First-principles data

According to DFT (PBEsol), Au self-diffusion along the Σ7 (321)[-111] symmetric tilt grain boundary in fcc Au (remark: the same calculation in r2SCAN missed its lab check; may depend on the cell's width) has an activation energy in the easiest direction minus the bulk value of -0.66 eV.